Formula & System & Method & Remark & Result \\
\hline
amorphous Si₃N₄ with areal densities of 4.3 × 10¹⁴ NH₂/cm² and 4.3 × 10¹⁴ NH/cm² & surface Si atom (bonded to 3 N, and to C of the adsorbate; 1.3 Å below the adsorbate-free surface's top heavy atom) beside reacted InMe3 (split into C2H6In (on N) and CH3 (on Si)), surface coverage 0.86 nm⁻² & r2SCAN ΔSCF on r2SCAN+rVV10 geometries & its lab check passed, but had no case like this; one small patch, and a learned potential made the glass; the surface is metastable, as it has a lower form; other products may be lower & core-level Si 2p3/2 binding energy (from the vacuum level of the adsorbate-free surface, calibrated to one measured line) 105.25 eV; core-level Si 2p3/2 binding-energy shift (relative to the substrate's own line) 0.01 eV; initial-state part of the Si 2p3/2 shift (relative to the substrate's own line) -0.26 eV; final-state (screening) part of the Si 2p3/2 shift (relative to the substrate's own line) 0.27 eV \\
gaseous (diethylamino)silane (SiH3(NEt2)) & Si atom (bonded to 3 H and N), isolated molecule & r2SCAN ΔSCF on r2SCAN+rVV10 geometries & - & core-level Si 2p3/2 binding energy (from the vacuum level, calibrated to one measured line) 106.55 eV; core-level Si 2p3/2 binding-energy shift (relative to Si bonded to 4 H in gaseous SiH4) -0.55 eV; initial-state part of the Si 2p3/2 shift (relative to Si bonded to 4 H in gaseous SiH4) -0.17 eV; final-state (screening) part of the Si 2p3/2 shift (relative to Si bonded to 4 H in gaseous SiH4) -0.38 eV \\
Si(100)-(2×1) slab with one OH at the same end of every dimer in a row and one H at the opposite end & surface Si atom (bonded to O and 2 Si, and to O of the adsorbate; 1.4 Å below the adsorbate-free surface's top heavy atom) beside reacted MeSO3H (split into CH4O2S (with no bond to the surface) and O (on Si)), surface coverage 0.85 nm⁻² & PBEsol ΔSCF on r2SCAN+rVV10 geometries & its lab check passed, but had no case like this; other products may be lower & core-level Si 2p3/2 binding energy (from the vacuum level of the adsorbate-free surface, calibrated to one measured line) 105.22 eV; core-level Si 2p3/2 binding-energy shift (relative to the substrate's own line) 1.51 eV \\
bare NiSi(010), in the setting Pnma, whose b is the shortest axis & surface Si atom (bonded to 4 Ni and Si, and to Cl of the adsorbate; 0.1 Å above the adsorbate-free surface's top heavy atom) beside reacted SiCl4 (split into Cl3Si (on Ni and Si) and Cl (on Si)), coverage 0.89 per nm² & r2SCAN ΔSCF on r2SCAN+rVV10 geometries & its lab check passed, but had no case like this; the thin slab distorts; the surface is metastable, as it has a lower form; other products may be lower & core-level Si 2p3/2 binding energy (from the Fermi level, calibrated to one measured line) 99.84 eV; core-level Si 2p3/2 binding-energy shift (relative to the substrate's own line) 0.27 eV; initial-state part of the Si 2p3/2 shift (relative to the substrate's own line) 0.18 eV; final-state (screening) part of the Si 2p3/2 shift (relative to the substrate's own line) 0.09 eV \\
(101)-oriented α-cristobalite SiO₂ with a single-silanol surface concentration of 4.9 × 10¹⁴ cm⁻² & surface Si atom (bonded to 3 O, and to C of the adsorbate; 1.6 Å below the adsorbate-free surface's top heavy atom) beside reacted C2H2 (turned into C2H3O (with OH from the slab, on Si)), surface coverage 0.61 nm⁻² & PBEsol ΔSCF on r2SCAN+rVV10 geometries & its lab check passed, but had no case like this; other products may be lower & core-level Si 2p3/2 binding energy (from the vacuum level of the adsorbate-free surface, calibrated to one measured line) 107.83 eV; core-level Si 2p3/2 binding-energy shift (relative to the substrate's own line) -0.58 eV \\
Si₀.₅Ge₀.₅(100)-2×1 with 1 ML of H (one on every dimer atom) & surface Si atom (bonded to H and 2 Ge, and to Cl of the adsorbate; 0.8 Å above the adsorbate-free surface's top heavy atom) beside reacted ClF3 (split into Cl (on Si) and 3 × F (on Si)), surface coverage 0.82 nm⁻² & r2SCAN ΔSCF on r2SCAN+rVV10 geometries & one random arrangement of the alloy; other products may be lower & core-level Si 2p3/2 binding energy (from the vacuum level of the adsorbate-free surface, calibrated to one measured line) 105.00 eV; core-level Si 2p3/2 binding-energy shift (relative to the substrate's own line) 1.05 eV; initial-state part of the Si 2p3/2 shift (relative to the substrate's own line) 0.68 eV; final-state (screening) part of the Si 2p3/2 shift (relative to the substrate's own line) 0.37 eV \\
clean Ru(0001) & Si atom (bonded to N and 3 C) of intact adsorbed SiMe3(NEt2), surface coverage 0.99 nm⁻² & PBEsol ΔSCF on r2SCAN+rVV10 geometries & its lab check passed, but had no case like this; the hole is probably overscreened in this small cell & core-level Si 2p3/2 binding energy (from the Fermi level, calibrated to one measured line) 100.98 eV \\
clean Co(0001) & Si atom (in H5NSi3; bonded to H and N, and to 3 Co of the surface) of reacted trisilylamine (split into H8NSi3 (on Co) and H (on Co)), surface coverage 1.19 nm⁻² & r2SCAN ΔSCF on r2SCAN+rVV10 geometries & its lab check passed, but had no case like this; other products may be lower & core-level Si 2p3/2 binding energy (from the Fermi level, calibrated to one measured line) 100.40 eV \\
pristine monoclinic HfO₂(1̄11) & Si atom (bonded to 2 N and 2 C) of intact adsorbed SiMe2(NMe2)2, surface coverage 0.76 nm⁻² & r2SCAN ΔSCF on r2SCAN+rVV10 geometries & its lab check passed, but had no case like this; at best metastable, as a reacted form is lower & core-level Si 2p3/2 binding energy (from the vacuum level of the adsorbate-free surface, calibrated to one measured line) 106.77 eV \\
bare, unpassivated amorphous InGaZnO₄ & Si atom (bonded to 3 H and N; Si-N 1.74 Å) of intact adsorbed trisilylamine, surface coverage 0.86 nm⁻² & PBEsol ΔSCF on r2SCAN+rVV10 geometries & its lab check passed, but had no case like this; one small patch, and a learned potential made the glass; at best metastable, as a reacted form is lower & core-level Si 2p3/2 binding energy (from the vacuum level of the adsorbate-free surface, calibrated to one measured line) 106.84 eV \\
gaseous silicon difluoride (SiF2) & Si atom (bonded to 2 F), isolated gas-phase molecule & PBEsol ΔSCF on r2SCAN+rVV10 geometries & - & core-level Si 2p3/2 binding energy (from the vacuum level, calibrated to one measured line) 110.19 eV; core-level Si 2p3/2 binding-energy shift (relative to Si bonded to 4 H in gaseous SiH4) 3.09 eV \\
adsorbate-free (111) surface of CoSi₂ with Si/Co/Si as its top three atomic layers & surface Si atom (bonded to H, 3 Co and 2 Si, and to Al of the adsorbate; level with the adsorbate-free surface's top heavy atom) beside reacted AlH3(NMe3) (split into C3H11AlN (on Co and Si) and H (on Co)), surface coverage 0.91 nm⁻² & RPBE ΔSCF on r2SCAN+rVV10 geometries & its lab check passed, but had no case like this; other products may be lower & core-level Si 2p3/2 binding energy (from the Fermi level, calibrated to one measured line) 99.44 eV; core-level Si 2p3/2 binding-energy shift (relative to the substrate's own line) -0.05 eV \\
0.25 ML O(fcc)/Ir(111)-(2×2) & Si atom (bonded to 2 H and 2 I, and to O of the surface) of intact adsorbed SiH2I2, surface coverage 0.98 nm⁻² & RPBE ΔSCF on r2SCAN+rVV10 geometries & its lab check passed, but had no case like this; at best metastable, as a reacted form is lower & core-level Si 2p3/2 binding energy (from the Fermi level, calibrated to one measured line) 100.55 eV \\
clean Al(111) & Si atom (bonded to N and 3 C) of intact adsorbed SiMe3(NMe2), surface coverage 0.91 nm⁻² & r2SCAN ΔSCF on r2SCAN+rVV10 geometries & its lab check passed, but had no case like this; the hole is probably overscreened in this small cell & core-level Si 2p3/2 binding energy (from the Fermi level, calibrated to one measured line) 101.93 eV \\
Al₂O₃(0001) (α phase, clean surface) & Si atom (bonded to 4 O) of intact adsorbed Si(OEt)4, surface coverage 0.73 nm⁻² & r2SCAN ΔSCF on r2SCAN+rVV10 geometries & its lab check passed, but had no case like this & core-level Si 2p3/2 binding energy (from the vacuum level of the adsorbate-free surface, calibrated to one measured line) 108.36 eV \\
TiSi₂(001) (Strukturbericht C54, clean surface) & Si atom (in Cl3Si; bonded to 3 Cl, and to Si of the surface) of reacted SiCl4 (split into Cl3Si (on Si and Ti) and Cl (on Ti)), surface coverage 0.64 nm⁻² & RPBE ΔSCF on r2SCAN+rVV10 geometries & its lab check passed, but had no case like this; the thin slab distorts; the surface is metastable, as it has a lower form; other products may be lower & core-level Si 2p3/2 binding energy (from the Fermi level, calibrated to one measured line) 101.97 eV; core-level Si 2p3/2 binding-energy shift (relative to the substrate's own line) 2.89 eV \\
GaAs(110) fully covered with Ga-OH and As-H groups (one OH per top Ga, one H per top As) & Si atom (in C3H9Si; bonded to 3 C, and to O of the surface) of the adsorbed product of the step O-H* + SiMe3(NMe2) → O-SiMe3* + HNMe2, surface coverage 0.74 nm⁻² & r2SCAN ΔSCF on r2SCAN+rVV10 geometries & its lab check passed, but had no case like this; the surface is metastable, as it has a lower form; the product may have lower forms & core-level Si 2p3/2 binding energy (from the vacuum level of the adsorbate-free surface, calibrated to one measured line) 105.09 eV \\